MoNa2O2S2 (C2/c); HSE12s; calculated E_g^dir 3.040 eV; G_VRH 10.02 GPa; E_Hill 25.93 GPa; ν_VRH 0.294; speed of sound (longitudinal, polycrystalline) 3.619 km/s; polycrystalline transverse sound velocity 1.956 km/s
CuSi2Ti (P4/nmm); hybrid DFT (HSE06); electronic density of states near the Fermi level (within about 0.2 eV) 0.410 states/eV per atom; G_VRH 100.3 GPa; E_Hill 244.4 GPa; elastic modulus C11 258.1 GPa; elastic modulus C12 119.0 GPa; elastic modulus C13 85.25 GPa